1. the reaction HCHO* → HCO* + H* on Ru(0001) precovered with 1.9 (MeCp) per nm², 1.59 nm² cell: optB88-vdW//rev-vdW-DF2 (remark: the same calculation in rev-vdW-DF2 missed its lab check on clean surfaces' barriers) transition-state energy relative to the adsorbed reactant 0.13 eV
2. OH* dissociation to H* and O* on the Rh(100) surface: optB88-vdW//rev-vdW-DF2 (remark: the same calculation in rev-vdW-DF2 missed its lab check) transition-state energy relative to the adsorbed reactant 0.92 eV
3. dissociation of surface-bound SiI2OCH(CH2N(CH3)2)(CH3) into surface-bound 1-dimethylamino-2-propoxide (dmap) and SiI2 on Ni/Si-terminated NiSi(010) (axes b < a < c), dmap: 1-dimethylamino-2-propoxide: RPBE//rev-vdW-DF2 (remark: the surface itself rearranges; may include a sideways shift of the top layer, which this method favours) transition-state energy relative to the adsorbed reactant 0.41 eV
4. the reaction N2H4* → NH2NH* + H* on Ir(111) precovered with 2.9 CH2CHCH2 per nm², 1.03 nm² cell: rev-vdW-DF2 (remark: this method missed its lab check on clean surfaces' barriers) transition-state energy relative to the adsorbed reactant 0.68 eV, ΔΔE_TS (covered − clean, each vs. gas phase) 0.57 eV
5. bond-breaking step that turns adsorbed SiF3I into adsorbed SiF3 plus iodine adatom on Co/Si-terminated CoSi2(110): RPBE//rev-vdW-DF2 (remark: the reactant is unbound in this method, so this means little) transition-state energy relative to the adsorbed reactant 0.49 eV
6. the reaction Cu(hfac)(vtms)* → Cu(vtms)* + hfac* on Al-terminated θ-CuAl2(001) precovered with 1.6 hfac per nm², 1.83 nm² cell, hfac: hexafluoroacetylacetonate, vtms: vinyltrimethylsilane, SiC5H12: rev-vdW-DF2 (remark: this method missed its lab check on clean surfaces' barriers; the surface itself rearranges; the layer rearranges into a higher form than its reference, and a lower one may exist) transition-state energy relative to the adsorbed reactant 1.00 eV
7. splitting of adsorbed SiCl3N(CH3)2 into adsorbed SiCl2N(CH3)2 and one chlorine adatom on the silicon-terminated (210) face of HfSi (axis lengths b < c < a): optB88-vdW//rev-vdW-DF2 (remark: the same calculation in rev-vdW-DF2 missed its lab check) transition-state energy relative to the adsorbed reactant 0.14 eV, saddle-point energy with respect to the gaseous reactant -0.89 eV
8. the reaction Al(N(CH3)2)2F* → Al(N(CH3)2)F* + N(CH3)2* on Al-terminated Ni2Al3(10-11): RPBE//rev-vdW-DF2 transition-state energy relative to the adsorbed reactant 0.85 eV, saddle-point energy with respect to the gaseous reactant -1.08 eV